amorphous Si15.4Y12.3Ta6.5O65.7; a learned potential; ρ: 4.458 g/cm3; number of atoms per unit volume: 71.35 atoms/nm³; average coordination number of the cations: 5.256
amorphous FeB (atomic ratio Fe:B = 65:35); r2SCAN (remark: a learned potential made the glass); ρ: 7.034 g/cm3; average CN: 11.8; mean bond length: 2.376 angstrom; formation energy per atom: -0.0443 eV atom⁻¹
amorphous Al–Si–O–N (18.6 at.% Al, 18.6 at.% Si, 58.4 at.% O and 4.4 at.% N); r²SCAN+rVV10 (remark: a learned potential made the glass); ρ: 2.736 g/cm3; Young's modulus of elasticity: 114 GPa; average coordination number of the cations: 4.19; mean bond length: 1.726 angstrom; formation energy per atom: -2.90 eV atom⁻¹
amorphous Zn16.5Ge11W7.3In1.8O63.3; r²SCAN+rVV10 (remark: a learned potential made the glass); ρ: 5.530 g/cm3; Young's modulus of elasticity: 66.8 GPa; average coordination number of the cations: 4.57; mean bond length: 1.908 angstrom; formation energy per atom: -1.84 eV atom⁻¹
amorphous Ta16Ti11.9Pb4.2O67.9; r²SCAN+rVV10 (remark: a learned potential made the glass); ρ: 6.761 g/cm3; Young's modulus of elasticity: 89.0 GPa; average coordination number of the cations: 5.78; mean bond length: 2.052 angstrom; formation energy per atom: -2.99 eV atom⁻¹
a-Co$_{46}$Fe$_{24}$B$_{18}$Ta$_{12}$; r2SCAN (remark: a learned potential made the glass); ρ: 9.759 g/cm3; average CN: 12.1; mean bond length: 2.488 angstrom; formation energy per atom: -0.00758 eV atom⁻¹
amorphous Si–Mg–O–N (25.4 at.% Si, 16.2 at.% Mg, 40.8 at.% O and 17.5 at.% N); r²SCAN+rVV10 (remark: a learned potential made the glass); ρ: 2.829 g/cm3; Young's modulus of elasticity: 126 GPa; average coordination number of the cations: 4.29; mean bond length: 1.840 angstrom; formation energy per atom: -2.37 eV atom⁻¹
amorphous Ti17.4Hf8.7La8.7O65.2; r²SCAN+rVV10 (remark: a learned potential made the glass); ρ: 5.952 g/cm3; Young's modulus of elasticity: 111 GPa; average coordination number of the cations: 6.27; mean bond length: 2.156 angstrom; formation energy per atom: -3.57 eV atom⁻¹